DFT results

monoclinic SrCa4CdSe6 [#12], -3.6% equibiaxial strain in (010)
functional: PET-OMat-S (machine-learned potential)
atomic volume: 25.8 Å^3/atom